Simulation summary

α-cristobalite SiO₂(101) surface with 4.9 single silanol groups per nm², N atom (in C4H12N2Sn; bonded to 2 C and Sn; accepting an H bond from O) of the adsorbed product of the step O-Sn(NMe2)3* + H → O-Sn(NMe2)2* + HNMe2 (earlier: Sn(NMe2)4 binds at O-H and loses NMe2 as HNMe2), at a coverage of 0.61/nm² | r2SCAN ΔSCF on r2SCAN+rVV10 geometries (remark: not checked against measurements; the product may have lower forms) | N 1s core-level shift relative to N bonded to 2 C and Sn in gas-phase Sn(NMe2)4 0.38 eV | initial-state contribution to ΔEB(N 1s), referenced to the N site with one Sn and 2 C neighbors in Sn[N(CH3)2]4(g) 1.35 eV | final-state (screening) part of the N 1s shift (relative to N bonded to 2 C and Sn in gaseous Sn(NMe2)4) -0.97 eV
cubic Laves phase Al₂Y, monocrystalline with (111) top facet, current flow along [101̄], zero surface specularity | r2SCAN + a Boltzmann size-effect model (remark: not checked against measurements; its bulk resistivity comes from a calculation that missed its lab check) | ρ_film (5 nm, 295 K) 43.4 micro-ohm cm | ρ_film (10 nm, 295 K) 36.2 micro-ohm cm | ρ_film (20 nm, 295 K) 32.1 micro-ohm cm